Simulation summary

formula; case; theory; remark; mean Co-O nearest-neighbour distance for bonds between added atoms and the substrate [Å]; mean Si-O nearest-neighbour distance for bonds between added atoms and the substrate [Å]
fluorite CoSi2(110) with 8.3 O atoms per nm², deposited at random and annealed; averaged over 2 configurations, surface cell area 120 Å²; DFT-r2SCAN; the bare face reconstructs in this cell; 2.12; 1.67